Computed values

Task: estimate the r2SCAN result for Mn2B (Cmcm).
Answer: bulk modulus B_0 129 GPa

Task: estimate the r2SCAN result for the (01-12) surface of NiIr (R-3m).
Answer: electron work function 5.24 eV

Q: What does r2SCAN+U give for NiMnO₃ (Pnna, orthorhombic)?
A: The volume is 10.2 A^3/atom.

Q: What does r2SCAN give for Na₂BeB₂O₅ (P2₁, monoclinic)?
A: The formation energy from the elements is -2.40 eV atom⁻¹.

Task: estimate the r2SCAN+rVV10 result for the (100) face of K₄Na₂Hg₃PbSn₂ (Cmcm, orthorhombic).
Answer: surface energy per unit area 0.33 J/m^2

Task: estimate the r2SCAN result for bismuth niobate (Cc, monoclinic).
Answer: bulk modulus B_0 20 GPa

Task: estimate the r2SCAN result for Co₃NiCu₆ (R3m, rhombohedral).
Answer: volume 11.1 A^3/atom

Task: estimate the r2SCAN result for Cs2SiP2 (Ibam).
Answer: ρ 3.53 g cm⁻³, signed distance to the hull of all other phases (positive above) -119 meV per atom and E_coh per atom 3.18 eV atom⁻¹